First-principles data

MnCs₂I₂Cl₂ (space group C2/m, #12) / r2SCAN+U+rVV10 / b-axis electron effective mass: 0.79 m₀ / electron effective mass in a direction tilted 2 degrees from the c axis: 4.2 m₀ / electron effective mass m* along a direction tilted 2° from the reciprocal axis a*: 6.8 m₀
ZrHTeBr (space group R3m, #160) / r2SCAN+rVV10 / electron mass m* in the basal (ab) plane: 1.1 m₀ / electron effective mass along the c axis: 0.55 m₀
Ba₂SbAt (space group R-3m, #166) / r2SCAN+rVV10 / electron mass m* in the basal (ab) plane: 0.41 m₀ / electron effective mass along the c axis: 0.42 m₀
Bi2CrPaO6 (space group P1) / r2SCAN+U / electron m* at 10° relative to [1−1−1]: 2.3 m₀ / electron m* at 12° relative to [110]: 4.8 m₀ / electron m* at 6° relative to [01−1]: 5.6 m₀
Cs3BaCa2Cl9 (space group P-3m1) / r2SCAN+rVV10 / electron mass m* in the basal (ab) plane: 0.46 m₀ / electron effective mass along the c axis: 0.43 m₀
Ga₂SrBr₆ (space group R3, #146) / r2SCAN+rVV10 / electron mass m* in the basal (ab) plane: 0.85 m₀ / electron effective mass along the c axis: 3.5 m₀
CuGaI2Br2 (space group P1) / r2SCAN+rVV10 / electron m* at 12° relative to [110]: 0.47 m₀ / electron m* at 8° relative to [1−10]: 0.53 m₀ / electron effective mass at 9° from c*: 0.75 m₀
LiInS₂ (lithium indium disulfide) (space group Pna2₁, #33) / r2SCAN meta-GGA / electron effective mass along the c axis: 0.32 m₀ / b-axis electron effective mass: 0.35 m₀ / electron effective mass along a: 0.41 m₀
Ra(BF4)Cl (space group Pmn21) / r2SCAN meta-GGA / electron effective mass along the c axis: 0.44 m₀ / electron effective mass along a: 0.46 m₀ / b-axis electron effective mass: 0.50 m₀
Tl2PbMo2O8 (space group R-3m) / r2SCAN meta-GGA / electron mass m* in the basal (ab) plane: 1.3 m₀ / electron effective mass along the c axis: 34 m₀
C₁₆H₁₃BrO₂ (space group P2₁, #4) / r2SCAN+rVV10 / b-axis electron effective mass: 1.6 m₀ / electron m* at 15° relative to [10−1]: 34 m₀
CaK₂Cl₆ (space group C2/m, #12) / r2SCAN+rVV10 / electron effective mass in a direction tilted 12 degrees from the c axis: 32 m₀
K3Bi2PuS6 (space group C2/m) / r2SCAN+rVV10 / electron effective mass along a: 5.5 m₀ / b-axis electron effective mass: 22 m₀
Cr₅CsSe₈ (space group C2/m, #12) / r2SCAN meta-GGA / electron m* at 20° relative to [101]: 0.74 m₀ / b-axis electron effective mass: 1.4 m₀ / electron m* at 19° relative to [10−1]: 6.5 m₀
Na₃P₃O₉·6H₂O (space group P-1, #2) / r2SCAN+rVV10 / electron m* at 21° relative to [110]: 0.56 m₀ / electron m* at 18° relative to [1−11]: 0.57 m₀ / electron m* at 22° relative to [1−1−1]: 0.59 m₀
Al(HPO₄)(H₂PO₄)·H₂O (space group P2₁/c, #14) / r2SCAN+rVV10 / electron effective mass m* along a direction tilted 2° from the reciprocal axis a*: 0.49 m₀ / electron mass transverse to that direction: 0.51 m₀
C₁₇H₁₈N₂S₂ (space group P-1, #2) / r2SCAN+rVV10 / electron effective mass in a direction tilted 2 degrees from the c axis: 1.9 m₀ / electron effective mass m* along a direction tilted 20° from the reciprocal axis a*: 12 m₀ / electron m* at 21° relative to [110]: 24 m₀
C₁₂H₃₂S₂Si₄ (space group P-1, #2) / r2SCAN+rVV10 / electron m* at 9° relative to [01−1]: 1.1 m₀ / electron effective mass m* along a direction tilted 26° from the reciprocal axis b*: 1.6 m₀ / electron mass 15° off the a-axis: 2.2 m₀
NpCuPb₂S₅ (space group Cmc2₁, #36) / r2SCAN meta-GGA / b-axis electron effective mass: 2.0 m₀ / electron effective mass along a: 2.7 m₀ / electron effective mass along the c axis: 22 m₀
Hg₂PbCl₆ (space group P-1, #2) / r2SCAN+rVV10 / electron m* at 6° relative to [1−10]: 0.69 m₀ / electron m* at 26° relative to [11−1]: 0.92 m₀ / electron m* at 5° relative to [101]: 3.3 m₀
Pb₂KP₅O₁₅ (space group Pc, #7) / r2SCAN meta-GGA / electron effective mass m* along a direction tilted 24° from the reciprocal axis a*: 0.88 m₀ / electron m* at 4° relative to [10−1]: 1.1 m₀ / b-axis electron effective mass: 3.3 m₀
C₁₄H₁₀O₄S₂ (space group C2/c, #15) / r2SCAN+rVV10 / b-axis electron effective mass: 1.5 m₀ / electron m* at 6° relative to [10−1]: 5.5 m₀ / electron m* at 3° relative to [101]: 32 m₀
Al₂MgTeO₆ (space group C2/c, #15) / r2SCAN meta-GGA / electron effective mass in a direction tilted 12 degrees from the c axis: 0.98 m₀ / b-axis electron effective mass: 1.2 m₀ / electron effective mass m* along a direction tilted 12° from the reciprocal axis a*: 3.5 m₀
SrNiTiP₃O₁₂ (space group R3, #146) / r2SCAN+U / electron mass m* in the basal (ab) plane: 5.1 m₀ / electron effective mass along the c axis: 2.3 m₀